Calculated properties

the reaction Mo((CH3)3CN)* → Mo(CH3C(CH2)(CH3)N)* + H* on Mo(111); harmonic transition-state theory on r²SCAN+rVV10//rev-vdW-DF2 (remark: the same calculation in rev-vdW-DF2 missed its lab check on barriers); log10 k_fwd (s⁻¹) at 200 °C: 5.0; log10 k_fwd (s⁻¹) at 300 °C: 6.3; log10 k_fwd (s⁻¹) at 400 °C: 7.3; log10 of the backward rate constant in site⁻¹ s⁻¹ at 300 °C and unit coverages: 3.7